Simulation summary

Formula & Case & Theory & Remark & Result \\
\hline
indium gallium oxide (amorphous, 3 In per 1 Ga) & O atom (bonded to 3 In and 1 Ga at 1.88 to 2.33 Å), quenched sample no. 5, free of defects & HSE06 on r2SCAN geometries & such values missed their lab check; a learned potential made the glass & ¹⁷O quadrupolar coupling constant C_Q -2.34 MHz \\
indium gallium oxide (amorphous, 2 In per 1 Ga) & O atom (bonded to 3 In and 1 Ga at 1.90 to 2.32 Å), quenched sample no. 7, free of defects & HSE06 on r2SCAN geometries & such values missed their lab check; a learned potential made the glass & ¹⁷O quadrupolar coupling constant C_Q -2.91 MHz \\
indium zinc oxide (amorphous, 1 In per 1 Zn) & O atom (bonded to 1 In and 3 Zn at 1.91 to 2.19 Å), quenched sample no. 7, free of defects & HSE06 on r2SCAN geometries & such values missed their lab check; a learned potential made the glass & ¹⁷O quadrupolar coupling constant C_Q -2.77 MHz \\
amorphous In-Ga oxide (In:Ga = 1:2) & O atom (bonded to 2 Ga at 1.81 to 1.86 Å), defect-free, quenched sample 8 & DFT-r2SCAN & such values missed their lab check; a learned potential made the glass & ¹⁷O quadrupolar coupling constant C_Q 4.38 MHz; asymmetry parameter of the nuclear quadrupole interaction 0.72 \\
gallium zinc oxide (amorphous, 1 Ga per 1 Zn) & O atom (bonded to 1 Ga and 2 Zn; 3.11 Å from the defect) at an O vacancy holding one H (charge -1; as H on metal; the missing O was bonded to 2 Ga and 1 Zn; nearest metals Ga at 1.8 Å, Ga at 1.8 Å, Zn at 2.4 Å, Zn at 3.0 Å and Zn at 3.3 Å) & LAK on r2SCAN geometries & such values missed their lab check; a learned potential made the glass; metals trap two of the electrons & ¹⁷O quadrupolar coupling constant C_Q 3.74 MHz \\
amorphous In-Ga-Zn oxide (In:Ga:Zn = 1:4:1) & O atom (bonded to 3 Ga; 1.60 Å from the defect) at interstitial H (charge +1; as a hydroxyl; nearest metals Ga at 2.3 Å, Ga at 2.4 Å, Ga at 2.7 Å, Ga at 3.0 Å and Ga at 3.0 Å) & HSE06 on r2SCAN geometries & such values missed their lab check; a learned potential made the glass & ¹⁷O quadrupolar coupling constant C_Q 3.47 MHz \\
indium zinc oxide (amorphous, 1 In per 2 Zn) & O atom (bonded to 3 Zn; to 1 In and 3 Zn without the defect; 1.61 Å from the defect) at interstitial H (charge +1; as a hydroxyl; nearest metals Zn at 2.2 Å, In at 2.5 Å, In at 2.7 Å, Zn at 2.8 Å and Zn at 2.9 Å) & HSE06 on r2SCAN geometries & such values missed their lab check; a learned potential made the glass & ¹⁷O quadrupolar coupling constant C_Q 2.77 MHz \\
a-InGaZnO$_4$ cooled at a rate of 3 × 10¹² K/s & O atom (bonded to 2 Ga and 1 Zn; 3.85 Å from the defect) at interstitial H (charge -1; as a hydroxyl; nearest metals Ga at 2.4 Å, Zn at 2.4 Å, In at 2.5 Å, In at 2.8 Å and Ga at 3.3 Å) & HSE06 on r2SCAN geometries & such values missed their lab check; a learned potential made the glass; it may ionize in a larger cell; metals trap two of the electrons, and in HSE06 such forms are almost never as stable as charge +1; includes a lasting rearrangement of the glass; the sign means little, as η is near 1 & ¹⁷O quadrupolar coupling constant C_Q -5.55 MHz \\
amorphous indium gallium zinc oxide with an atomic ratio of In:Ga:Zn = 3:1:1 & O atom (bonded to 3 In and 1 Ga; 2.85 Å from the defect) at an O vacancy (charge 0; the missing O was bonded to 4 In; nearest metals In at 1.8 Å, In at 2.1 Å, In at 2.4 Å, In at 2.6 Å and In at 3.8 Å) & DFT-r2SCAN & such values missed their lab check; a learned potential made the glass & ¹⁷O quadrupolar coupling constant C_Q -2.97 MHz; asymmetry parameter of the nuclear quadrupole interaction 0.77 \\
amorphous indium gallium zinc oxide with an atomic ratio of In:Ga:Zn = 5:1:6 & O atom (bonded to 1 In and 2 Zn; 2.74 Å from the defect) at an O vacancy holding one H (charge -1; as H on metal; the missing O was bonded to 4 In; nearest metals In at 1.5 Å, In at 2.1 Å, In at 2.2 Å, In at 2.5 Å and Zn at 3.7 Å) & DFT-r2SCAN & such values missed their lab check; a learned potential made the glass; it may ionize in a larger cell; metals trap two of the electrons, and in HSE06 such forms are almost never as stable as charge +1 & ¹⁷O quadrupolar coupling constant C_Q -6.17 MHz; asymmetry parameter of the nuclear quadrupole interaction 0.64 \\
indium gallium oxide (amorphous, 1 In per 5 Ga) & O atom (bonded to 1 In and 2 Ga at 1.84 to 2.12 Å), quenched sample no. 7, free of defects & DFT-r2SCAN & such values missed their lab check; a learned potential made the glass & ¹⁷O quadrupolar coupling constant C_Q 3.57 MHz; asymmetry parameter of the nuclear quadrupole interaction 0.31 \\
amorphous indium gallium zinc oxide with an atomic ratio of In:Ga:Zn = 1:3:2 & O atom (bonded to 1 In, 1 Ga and 1 Zn; 1.61 Å from the defect) at interstitial H (charge -1; as a hydroxyl; nearest metals Ga at 2.5 Å, Zn at 2.5 Å, Zn at 2.6 Å, Ga at 2.7 Å and In at 2.9 Å) & LAK on r2SCAN geometries & such values missed their lab check; a learned potential made the glass; metals trap two of the electrons, and in HSE06 such forms are almost never as stable as charge +1; includes a lasting rearrangement of the glass & ¹⁷O quadrupolar coupling constant C_Q 3.50 MHz \\
gallium zinc oxide (amorphous, 5 Ga per 1 Zn) & O atom (bonded to 2 Ga and 1 Zn; 3.47 Å from the defect) at an O vacancy holding two H (charge 0; as two H on metals; the missing O was bonded to 2 Ga and 1 Zn; nearest metals Ga at 1.7 Å, Ga at 1.9 Å, Zn at 2.0 Å, Ga at 3.0 Å and Ga at 3.2 Å) & LAK on r2SCAN geometries & such values missed their lab check; a learned potential made the glass & ¹⁷O quadrupolar coupling constant C_Q -5.23 MHz \\
amorphous In2O3 & O atom (bonded to 4 In at 2.21 to 2.25 Å), defect-free, quenched sample 7 & HSE06 on r2SCAN geometries & such values missed their lab check; a learned potential made the glass & ¹⁷O quadrupolar coupling constant C_Q 2.43 MHz \\
amorphous indium gallium zinc oxide with an atomic ratio of In:Ga:Zn = 2:3:1 & O atom (bonded to 1 In and 2 Ga; to 1 In, 2 Ga and 1 Zn without the defect; 2.38 Å from the defect) at interstitial H (charge +1; as a hydroxyl; nearest metals Zn at 2.5 Å, In at 2.7 Å, Zn at 2.7 Å, In at 2.8 Å and Ga at 3.1 Å) & LAK on r2SCAN geometries & such values missed their lab check; a learned potential made the glass; includes a lasting rearrangement of the glass; the sign means little, as η is near 1 & ¹⁷O quadrupolar coupling constant C_Q -1.64 MHz \\
amorphous indium gallium zinc oxide with an atomic ratio of In:Ga:Zn = 3:2:1 & O atom (bonded to 2 In and 1 Ga; 2.82 Å from the defect) at an O vacancy holding one H (charge +1; as H on metal; the missing O was bonded to 2 In and 2 Ga; nearest metals Ga at 1.8 Å, Ga at 2.1 Å, In at 2.5 Å, In at 2.6 Å and In at 3.6 Å) & HSE06 on r2SCAN geometries & such values missed their lab check; a learned potential made the glass & ¹⁷O quadrupolar coupling constant C_Q 6.36 MHz \\